{"compound": "Ti2GeSi3", "space_group": "C2221", "system": "(131) surface", "method": "BEEF-vdW, on RPBE's structures", "ΔE_ads of O* (DFT, BEEF-vdW) [eV]": -1.82}